Simulation summary

formula	space group	case	theory	remark	result
tetragonal magnesium mercury cadmium selenide (MgHgCd2Se4)	I-42m	n-type carriers	r2SCAN+SOC	-	Seebeck coefficient at room temperature and a carrier concentration of 1e+18 cm⁻³ -225 μV/K; Seebeck coefficient at room temperature and a carrier concentration of 1e+19 cm⁻³ -78 μV/K; Seebeck coefficient at room temperature and a carrier concentration of 1e+20 cm⁻³ -23 μV/K
SrIn2P2	R-3m	electrons	HSE06+SOC	-	Seebeck coefficient at room temperature and a carrier concentration of 1e+18 cm⁻³ -214 μV/K; Seebeck coefficient at room temperature and a carrier concentration of 1e+19 cm⁻³ -74 μV/K; Seebeck coefficient at room temperature and a carrier concentration of 1e+20 cm⁻³ -110 μV/K; Seebeck coefficient at room temperature and a carrier concentration of 1e+21 cm⁻³ -56 μV/K
cubic intermetallic PtHg4	Im-3m	n-type carriers	r2SCAN+SOC	The undoped crystal's own electrons and holes change the coefficient by 10 μV/K or more up to 10²¹ per cm³ at 300 K, up to 10²¹ at 600 K and up to 10²¹ at 900 K, and the second set's often at heavier doping and lower temperature too. Those values, of which some even have their sign reversed, hang on the overlap, and on giving electrons and holes the same relaxation time. HSE06 gives these bands no gap	Seebeck coefficient at room temperature and a carrier concentration of 1e+18 cm⁻³ 18 μV/K; Seebeck coefficient at room temperature and a carrier concentration of 1e+19 cm⁻³ 18 μV/K; Seebeck coefficient at room temperature and a carrier concentration of 1e+20 cm⁻³ 19 μV/K; Seebeck coefficient at room temperature and a carrier concentration of 1e+21 cm⁻³ 17 μV/K
BaSbF5	Pbcm	holes	r2SCAN+SOC	-	Seebeck coefficient at room temperature and a carrier concentration of 1e+18 cm⁻³ 617 μV/K; Seebeck coefficient at room temperature and a carrier concentration of 1e+19 cm⁻³ 419 μV/K; Seebeck coefficient at room temperature and a carrier concentration of 1e+20 cm⁻³ 226 μV/K; Seebeck coefficient at room temperature and a carrier concentration of 1e+21 cm⁻³ 65 μV/K
BaSrGaGeN	P21/m	electrons	r2SCAN+SOC	The undoped crystal's own electrons and holes change the coefficient by 10 μV/K or more up to 10¹⁹ per cm³ at 300 K, up to 10²⁰ at 600 K and up to 10²⁰ at 900 K, and the second set's often at heavier doping and lower temperature too. Those values, of which some even have their sign reversed, hang on the gap, and on giving electrons and holes the same relaxation time. r2SCAN usually makes a gap too narrow. HSE06 gives these bands a gap of 0.37 eV	Seebeck coefficient at room temperature and a carrier concentration of 1e+18 cm⁻³ 76 μV/K; Seebeck coefficient at room temperature and a carrier concentration of 1e+19 cm⁻³ -196 μV/K; Seebeck coefficient at room temperature and a carrier concentration of 1e+20 cm⁻³ -120 μV/K; Seebeck coefficient at room temperature and a carrier concentration of 1e+21 cm⁻³ -28 μV/K
monoclinic MgTiSiO5	Cc	n-type carriers	r2SCAN+SOC	-	Seebeck coefficient at room temperature and a carrier concentration of 1e+18 cm⁻³ -682 μV/K; Seebeck coefficient at room temperature and a carrier concentration of 1e+19 cm⁻³ -485 μV/K; Seebeck coefficient at room temperature and a carrier concentration of 1e+20 cm⁻³ -292 μV/K; Seebeck coefficient at room temperature and a carrier concentration of 1e+21 cm⁻³ -131 μV/K
delafossite AgRhO2	R-3m	holes	HSE06+SOC	-	Seebeck coefficient at room temperature and a carrier concentration of 1e+18 cm⁻³ 730 μV/K; Seebeck coefficient at room temperature and a carrier concentration of 1e+19 cm⁻³ 532 μV/K; Seebeck coefficient at room temperature and a carrier concentration of 1e+20 cm⁻³ 334 μV/K; Seebeck coefficient at room temperature and a carrier concentration of 1e+21 cm⁻³ 144 μV/K
tetragonal AgIn2AsTe2	I-4m2	positive charge carriers (holes)	r2SCAN+SOC	The undoped crystal's own electrons and holes change the coefficient by 10 μV/K or more up to 10¹⁹ per cm³ at 300 K, up to 10¹⁹ at 600 K and up to 10²⁰ at 900 K, and the second set's often at heavier doping and lower temperature too. Those values, of which some even have their sign reversed, hang on the gap, and on giving electrons and holes the same relaxation time. r2SCAN usually makes a gap too narrow. HSE06 gives these bands a gap of 0.34 eV	Seebeck coefficient at room temperature and a carrier concentration of 1e+18 cm⁻³ 52 μV/K; Seebeck coefficient at room temperature and a carrier concentration of 1e+19 cm⁻³ 198 μV/K; Seebeck coefficient at room temperature and a carrier concentration of 1e+20 cm⁻³ 110 μV/K; Seebeck coefficient at room temperature and a carrier concentration of 1e+21 cm⁻³ 54 μV/K